Computed values

monoclinic Co2 Ir3 Ru2 (C2/m), (100)-oriented surface, 8.7 Å thick / r²SCAN+rVV10 / electronic DOS in a window of about ±0.2 eV centered on the Fermi energy: 1.115 states/eV per atom / spin polarization P close to the Fermi level: -17.61 % / largest on-site spin moment: 2.048 Bohr magnetons
Heusler TiCu2Al, substitutional Mg impurity at the Al site, 1-in-8 replacement / DFT (PBEsol) / electronic DOS in a window of about ±0.4 eV centered on the Fermi energy: 0.435 states/eV per atom
hexagonal Al3 Cr1 Ge2 La3 (P-62m), (10-10)-oriented surface, 18.6 Å thick / DFT (PBEsol) / theoretical E_gap: 0.00 eV
monoclinic Cu1 Pd4 Sn1 (C2/m), (100)-oriented surface, 9.0 Å thick / HSE06 hybrid DFT (remark: doubtful: it includes the strain energy of another functional's geometry) / surface energy: 1.19 J/m2
monoclinic Ga7 La1 Zn5 (C2), neutral interstitial O, supercell size: 26 atoms / HSE12s / electronic DOS in a window of about ±0.4 eV centered on the Fermi energy: 0.310 states/eV per atom
rhombohedral ordered Cd0.4Zn0.6S0.4Se0.6 (R3m), (11-20)-oriented surface, 6.0 Å thick / DFT (PBEsol) / theoretical lowest direct band-gap energy E_dir: 1.825 eV
tetragonal La2 Mg1 Y1 (P4mm), neutral La on the Mg site, 32-atom cell, chemical potentials of the pure elements / r²SCAN-L (remark: doubtful: it includes the strain energy of another functional's geometry) / formation enthalpy: 0.73 eV
monoclinic Cd1 Ga1 In1 O4 (Cm), substitutional F impurity at the O site (next to 2 Cd, 1 Ga and 1 In), 1-in-16 replacement / r²SCAN+D3(BJ)-ATM / substitutional energy: -0.54 eV
tetragonal Au1 Ir1 Sn4 (P4/mmm) / DFT (PBEsol) / theoretical E_gap: 0.00 eV
monoclinic Cu1 Si4 Ti4 (C2/m), (010)-oriented surface, 7.2 Å thick / r2SCAN meta-GGA / electronic DOS in a window of about ±0.2 eV centered on the Fermi energy: 0.904 states/eV per atom
trigonal Mo3 Ti1 V8 (P3m1), substitutional Nb impurity at the vanadium site (site 1 of 4), 1-in-24 replacement / r2SCAN meta-GGA / electronic DOS in a window of about ±0.4 eV centered on the Fermi energy: 0.739 states/eV per atom
monoclinic ordered Hg0.25Zn0.75S0.25Se0.75 (Cm), (010)-oriented surface, 10.0 Å thick / DFT-LDA / ionization energy: 5.85 eV
orthorhombic Nb1 Ta2 W3 (Cmmm), neutral Ta on the Nb site, 36-atom cell, chemical potentials of the pure elements / DFT (PBEsol) / formation enthalpy: -0.10 eV
tetragonal Ir5 V4 W1 (P4/mmm), (110)-oriented surface, 3.9 Å thick / DFT (PBEsol) / vacuum work function: 4.73 eV
hexagonal vanadium diselenide (VSe2) (P6_3/mmc) / rVV10 / electronic DOS in a window of about ±0.4 eV centered on the Fermi energy: 0.568 states/eV per atom / spin polarization P close to the Fermi level: -2.61 % / largest on-site spin moment: 0.906 Bohr magnetons
Zr2Sn (Pnma), (001) surface, 9.1 Å film / DFT-LDA / vacuum work function: 3.16 eV